DFT results

Calculations on Fe at the Al position in sapphire (Al₂O₃) (charge -1, spin 2, about C1 symmetry, nucleus: Fe with 6 O at 1.95 to 2.16 Å, part of the defect and with the most spin) with HSE06 (remark: transition-metal guests' couplings missed their lab check; the orbital term is left out, and may be large) yield a smallest-magnitude eigenvalue of the iron-57 hyperfine A-tensor of -8.74 MHz, a ⁵⁷Fe hyperfine principal value of intermediate magnitude of -25.4 MHz, a largest-magnitude principal value of the ⁵⁷Fe hyperfine tensor of -27.0 MHz and a core-polarization contribution to the ⁵⁷Fe isotropic hyperfine coupling constant of -30.7 MHz.